When a neutral La vacancy in LaYO3 (P21/m) (30-atom cell) is calculated with RPBE, the net spin moment of the cell is 3 μB and the largest spin moment on one atom is 0.408 μB.
When a neutral Ni vacancy in NiPS3 (C2/m) (30-atom cell) is calculated with vdW-DF2, the net spin moment of the cell is 0.000 μB and the largest spin moment on one atom is 1.142 μB.
When Ag substituting for Zn in Cd3ZnS3Se (Pm) (1 in 4) is calculated with DFT-PBEsol (remark: doubtful), the net spin moment of the cell is 0.373 μB and the largest spin moment on one atom is 0.052 μB.
When a neutral vacancy on the In sublattice in CuPt-ordered In0.5Ga0.5As (R3m) (28-site supercell) is calculated with DFT (LDA) (remark: doubtful), the net spin moment of the cell is 0.167 μB and the largest spin moment on one atom is 0.060 μB.
When Pb at the Al position in layered α-AlLiO2 (in-plane biaxial strain of +1%, (0001) orientation (pseudocubic {111}), 1-in-13 substitution) is calculated with DFT-PBEsol, the net spin moment of the cell is 1 μB and the largest spin moment on one atom is 0.277 μB.
When Zn at the Ga position (6-fold site) in α-Ga4GeO8 (1/8 substitution) is calculated with revPBE, the net spin moment of the cell is 1 μB and the largest spin moment on one atom is 0.181 μB.
We ran DFT-PBE on Ti at the Ta position in ordered Ta0.5Nb0.5N (Imm2) (1/9 substitution) (remark: doubtful) and found that its net spin moment of the cell is 0.357 μB and its largest spin moment on one atom is 0.027 μB.
We ran optB88-vdW on neutral Cr on the vanadium site in CrMgO4V (Imma) (28-site supercell) and found that its net spin moment of the cell is 3 μB and its largest spin moment on one atom is 2.651 μB.
We ran PBE+D3 on Zn at the Li position in Li2O (Fm-3m) (1/16 substitution) (remark: doubtful) and found that its net spin moment of the cell is 0.000 μB and its largest spin moment on one atom is 0.000 μB.
When a neutral vacancy on the Sn sublattice (site 1 of 2) in ordered Sn0.5Si0.5O2 (P2) (36-site supercell) is calculated with DFT-r2SCAN, the net spin moment of the cell is 2 μB and the largest spin moment on one atom is 0.319 μB.
We ran DFT-PBEsol on Mn at the Zn position (site 3 of 3) in ordered Mg0.5Zn0.5O (P3m1) (16.7% Mn substitution) and found that its net spin moment of the cell is 4.938 μB and its largest spin moment on one atom is 3.820 μB.
We ran DFT-PBEsol on Y at the Gd position (site 2 of 2) in Gd2O3 (Ia-3) (1/16 substitution) and found that its net spin moment of the cell is 105 μB and its largest spin moment on one atom is 6.785 μB.
When a neutral vacancy on the Zn sublattice in ordered Mg0.75Zn0.25O (C2/m) (32-site supercell) is calculated with DFT-PBEsol, the net spin moment of the cell is 1.963 μB and the largest spin moment on one atom is 0.149 μB.
When N at the O position (site 3 of 6) in O5TaV (Pmm2) (10% N substitution) is calculated with DFT-r2SCAN, the net spin moment of the cell is 1 μB.
We ran revPBE on a neutral vacancy on the N sublattice (next to 1 In and 3 Sc) in ordered In0.5Sc0.5N (P3m1) (biaxially strained by -1% in the (0001) plane, cell of 36 atoms) and found that its net spin moment of the cell is 0.926 μB and its largest spin moment on one atom is 0.152 μB.
We ran DFT-PBEsol on a neutral vacancy on the N sublattice (next to 1 Ge and 3 Mg) in GeMgN2 (P3m1) (36-site supercell) (remark: doubtful) and found that its net spin moment of the cell is 0.106 μB and its largest spin moment on one atom is 0.004 μB.
We ran DFT-r2SCAN on P substituting for Se (site 2 of 5) in W4Se5Te3 (P3m1) (20% P) (remark: doubtful) and found that its net spin moment of the cell is 0.395 μB and its largest spin moment on one atom is 0.154 μB.
We ran PBE+D3(BJ) on a neutral vacancy on the N sublattice (site 1 of 2) in beta-N4Si3 (28-site supercell) and found that its net spin moment of the cell is 0.999 μB and its largest spin moment on one atom is 0.103 μB.
We ran vdW-DF-cx on a neutral vacancy on the Cs sublattice (12-fold site) in Cs3O8ScV2 (P-3m1) (28-site supercell) and found that its net spin moment of the cell is 0.999 μB and its largest spin moment on one atom is 0.098 μB.
We ran DFT-PBEsol on Ag at the Mg position (next to 4 S) in Mg6S4SeTe (P3) (5.56% Ag substitution) (remark: doubtful: the moment doesn't fit the electron count, so bands are partly filled on this k-mesh) and found that its net spin moment of the cell is 0.890 μB and its largest spin moment on one atom is 0.140 μB.
We ran WC on Cd substituting for Cu in Cu2ScGaO4 (P-3m1) (12.5% Cd) (remark: doubtful) and found that its net spin moment of the cell is 0.436 μB and its largest spin moment on one atom is 0.059 μB.
We ran PBE+D3(BJ) on Pb at the Ga position (site 3 of 4) in Al3As7Ga4 (Cm) (1/12 substitution) (remark: doubtful) and found that its net spin moment of the cell is 0.340 μB and its largest spin moment on one atom is 0.034 μB.
When Cl at the S position (site 3 of 4) in Al2S6Zn3 (R3) (1/18 substitution) is calculated with DFT-r2SCAN (remark: doubtful), the net spin moment of the cell is 0.250 μB and the largest spin moment on one atom is 0.020 μB.
When a neutral interstitial Cu atom in ReO3-type O3W (32-site supercell) is calculated with DFT-PBE (remark: doubtful), the net spin moment of the cell is 0.003 μB and the largest spin moment on one atom is 0.001 μB.
We ran DFT-PBE on a neutral vacancy on the Si sublattice in GeN4Si2 (I-42d) (28-site supercell) and found that its net spin moment of the cell is 4 μB.
When Sn at the In position in AlInS3 (R3c) (1/6 substitution) is calculated with DFT-r2SCAN (remark: doubtful), the net spin moment of the cell is 0.249 μB and the largest spin moment on one atom is 0.062 μB.
When a neutral vacancy on the Si sublattice (site 2 of 5) in 15R-CSi (R3m) (70-site supercell) is calculated with PBEsol+D3(BJ), the net spin moment of the cell is 2 μB and the largest spin moment on one atom is 0.200 μB.
When neutral Cl on the N site in Cl4NRe (I4) (24-site supercell) is calculated with r2SCAN+rVV10 (remark: doubtful), the net spin moment of the cell is 2 μB.
We ran DFT-PBEsol on Sc substituting for Zr in cubic MnZrF6 (Fm-3m) (1 in 4) and found that its net spin moment of the cell is 19 μB and its largest spin moment on one atom is 4.485 μB.
We ran DFT-PBEsol on Al at the Mg position in Mg4O7Te (F-43m) (1/8 substitution) (remark: doubtful) and found that its net spin moment of the cell is 0.066 μB and its largest spin moment on one atom is 0.012 μB.
When Sn at the Bi position in a sheet of BiS3Sb (1/4 substitution) is calculated with DFT-r2SCAN (remark: doubtful: the moment doesn't fit the electron count, so bands are partly filled on this k-mesh), the net spin moment of the cell is 0.778 μB and the largest spin moment on one atom is 0.173 μB.
We ran DFT (LDA) on Nb at the Mo position (next to 6 Se) in ordered MoS0.5Se1.5 (P3m1) (25% Nb substitution) (remark: doubtful) and found that its net spin moment of the cell is 0.003 μB and its largest spin moment on one atom is 0.001 μB.